DFT results

We ran HSE06 hybrid DFT on Sc2VAsO8 (space group I-4m2) and found that its elastic Debye temperature is 579.3 K. When CaPtZn3 (space group #63) is calculated with DFT (PBEsol), the elastic Debye temperature is 194.0 K. We ran DFT (PBEsol) on HfPtPd2 (space group #63) and found that its elastic Debye temperature is 319.6 K. We ran HSE06 hybrid DFT on BaAl3GaO7 (space group #173) and found that its elastic Debye temperature is 626.7 K. We ran SevenNet-0 (machine-learned potential) on PbSnTeS (space group Pmmm) and found that its elastic Debye temperature is 165.7 K. We ran DFT (PBEsol) on HfCoNiIn (space group #216) and found that its elastic Debye temperature is 318.2 K. When BaPbRhGe2 (space group #42) is calculated with r2SCAN meta-GGA, the elastic Debye temperature is 235.4 K. We ran r2SCAN meta-GGA on LaPd (space group #11) and found that its elastic Debye temperature is 172.8 K. When Ag3Rh3Co6Al4 (space group #8) is calculated with PET-OMat-S (machine-learned potential), the elastic Debye temperature is 365.4 K. We ran r2SCAN meta-GGA on Sr4Cu2Al3 (space group #12) and found that its elastic Debye temperature is 238.1 K. When MgYCo2Cu2 (space group Imm2) is calculated with SevenNet-l3i5 (machine-learned potential), the elastic Debye temperature is 351.7 K. When La6PtZn5 (space group #65) is calculated with DFT (PBEsol), the elastic Debye temperature is 199.5 K. We ran r2SCAN meta-GGA on LaYbSeS2 (space group #36) and found that its elastic Debye temperature is 285.8 K. We ran DFT (PBEsol) on Tl2MnBr6 (space group #225) and found that its elastic Debye temperature is 130.4 K. When Ag5Au3CuSn2 (space group #8) is calculated with PET-OMat-S (machine-learned potential), the elastic Debye temperature is 131.8 K. When ordered BeSn0.5Si0.5P2 (space group #82) is calculated with DFT (PBEsol), the elastic Debye temperature is 527.1 K. When L12 Fe3Ni (space group Pm-3m) is calculated with EAM (force field), the elastic Debye temperature is 466.3 K. We ran PET-OMat-S (machine-learned potential) on Cu5Co2PtNi6 (space group #8) and found that its elastic Debye temperature is 376.4 K. We ran DFT (PBEsol) on ordered Hf0.5Zr0.375Ti0.125 (space group #31) and found that its elastic Debye temperature is 250.6 K. We ran DFT (PBEsol) on YSc2Te4 (space group #12) and found that its elastic Debye temperature is 226.1 K. We ran EAM (force field) on FeCo6Ni2 (space group #12) and found that its elastic Debye temperature is 400.8 K. When Cs2InBr3Cl2 (space group #8) is calculated with r2SCAN meta-GGA, the elastic Debye temperature is 104.4 K. We ran PET-OMAD-S (machine-learned potential) on GaAl2P3 (space group #9) and found that its elastic Debye temperature is 465.2 K. When NaCuZnSnS4 (space group I-4) is calculated with r2SCAN meta-GGA, the elastic Debye temperature is 271.9 K. When Li2SiSe3 (space group #36) is calculated with DFT (PBEsol), the elastic Debye temperature is 221.4 K. We ran DFT (PBEsol) on ordered TiRhAs0.5P0.5 (space group #115) and found that its elastic Debye temperature is 394.4 K. We ran MACE-MPA-0+D3(BJ) (machine-learned potential) on Sr2LaTaO6 (space group #12) and found that its elastic Debye temperature is 361.1 K. We ran DFT (PBEsol) on Ca2Pt2GaSn3 (space group #8) and found that its elastic Debye temperature is 240.2 K. We ran PET-OMAD-S+D3(BJ) (machine-learned potential) on Cd5HgSe6 (space group #157) and found that its elastic Debye temperature is 158.3 K. When MgCd4S3Se2 (space group R3m) is calculated with DFT (PBEsol), the elastic Debye temperature is 213.7 K. We ran r2SCAN meta-GGA on MnIrSi2 (space group #12) and found that its elastic Debye temperature is 464.5 K. When SrAg2Zn (space group #166) is calculated with DFT (PBEsol), the elastic Debye temperature is 207.9 K.